| Formula | Space group | System | Theory | Remark | Result |
|---|---|---|---|---|---|
| SnCl4 adsorbed on the fluorinated α-Al2O3(0001) surface with a bridging F density of 15.3 nm⁻² | - | not dissociated, surface concentration 0.73E14 cm-2 | r2SCAN+rVV10 | - | deformation energy of the substrate 0.00 eV; E(adsorbate in adsorbed geometry) − E(relaxed free adsorbate) 0.00 eV; ΔE_int of the deformed adsorbate and slab -0.36 eV; dispersion component of the adsorption energy from the nonlocal correlation functional -0.29 eV; ZPE change on adsorption 0.01 eV; highest harmonic wavenumber of the adsorbate 397 1/cm |
| layered hexagonal (held flat) ZnO with uncompensated vacancies on 4.17% of the O sites | - | no applied stress or strain, modeled with a Zn48O46 cell | DFT-LDA | not checked against measurements | a lattice parameter 3.344 angstrom; c 4.441 angstrom |
| gaseous Rh(CH2CHCH2)(CO)2 | - | 10 Pa in 100 Pa of N2 | unimolecular rate theory on CCSD(T)//PBE0-D3(BJ) | the same calculation in ωB97M-V missed its lab check on main-group rates | log10 of the upper-bound overall first-order rate of one-step unimolecular decomposition in s⁻¹ at 100 °C -7.6; log10 of the upper-bound overall first-order rate of one-step unimolecular decomposition in s⁻¹ at 200 °C -2.2; log10 of the upper-bound overall first-order rate of one-step unimolecular decomposition in s⁻¹ at 300 °C 1.2; log10 of the upper-bound overall first-order rate of one-step unimolecular decomposition in s⁻¹ at 400 °C 3.3; T(k_tot,upper = 0.01 s⁻¹) for one-step unimolecular decomposition 205 °C |
| layered hexagonal (held flat) AlN with La on 16.7% of the cation sites | - | clamped to the wurtzite phase's (0001) plane at +2% biaxial strain, one quasi-random Al40La8N48 cell | r2SCAN+rVV10 | the same calculation in HSE06 missed its lab check | theoretical band gap (counting any defect levels) 2.44 eV |
| V_O in amorphous In-Ga-Zn-O (In:Ga:Zn = 10:1:1 at. ratio) | - | EF at CBM, ½O2 as reference state, 177-atom structure no. 4 | hybrid DFT (HSE06) | a learned potential made the glass; not checked against measurements; the neutral vacancy may ionise in a larger cell | formation energy of the most favorable site in the 0 charge state 2.35 eV |
| amorphous In-Ga-Zn oxide (In:Ga:Zn = 3:2:1) | - | O atom (bonded to 1 In and 2 Ga; to 2 Ga without the defect; 2.56 Å from the defect) at interstitial H (charge -1; as H on metal; nearest metals In at 1.7 Å, Zn at 2.8 Å, In at 3.1 Å, Ga at 3.2 Å and Ga at 3.2 Å) | DFT (r2SCAN) | such values missed their lab check; a learned potential made the glass; usually not the lowest form at this charge | ¹⁷O C_Q 5.55 MHz; asymmetry parameter of the nuclear quadrupole interaction 0.56 |
| gaseous BrCN | - | name: cyanogen bromide | ωB97M-V//ωB97X-D3(BJ) | - | energy change on structural relaxation of the cation after vertical ionization -0.11 eV |
| amorphous oxide of In and Ga in the atomic ratio 1:1 | - | O atom (bonded to 3 In and 1 Ga at 1.92 to 2.42 Å), defect-free, melt-quenched sample 1 | LAK on r2SCAN geometries | such values missed their lab check; a learned potential made the glass | ¹⁷O C_Q -3.60 MHz |
| As substituting for Si at the Σ13 (510)[001] symmetric tilt grain boundary in diamond-cubic Si | - | substituting on the most compressed Si site, charge 0, one solute atom per 1.51 nm² | DFT (r2SCAN) | not checked against measurements; a carrier is delocalized, so it depends on the cell's size | segregation energy relative to a substitutional site in bulk Si (negative = favorable segregation) -0.22 eV |
| IrO2 | P4_2/mnm | vacancy-mediated migration of copper, substituting for Ir, as a complex with a vacant Ir site | DFT (r2SCAN) | not checked against measurements; a structure wasn't relaxed in its final electronic state | solute–vacancy binding energy (positive = attractive) 0.03 eV |
| an isolated pair of neutral C and Ba atoms | - | lowest electronic state found, relative to the separate atoms | scalar-relativistic Hartree-Fock | not checked against measurements | energy relative to the separated atoms at R = 0.45 Å 951.9 eV; energy relative to the separated atoms at R = 0.5 Å 709.5 eV; energy relative to the separated atoms at R = 0.6 Å 410.3 eV; energy relative to the separated atoms at R = 0.7 Å 253.2 eV; energy relative to the separated atoms at R = 0.8 Å 163.0 eV; energy relative to the separated atoms at R = 0.9 Å 106.0 eV |
| gas-phase reaction YCp2(iPr) → YCp2 + iPr | - | - | a collision-limit estimate on ωB97M(2)//PBE0-D3(BJ) | not checked against measurements | upper limit of log10 k∞ (k∞ in s⁻¹) at 200 °C -8.0; upper limit of log10 k∞ (k∞ in s⁻¹) at 300 °C -3.2; upper limit of log10 k∞ (k∞ in s⁻¹) at 400 °C 0.3 |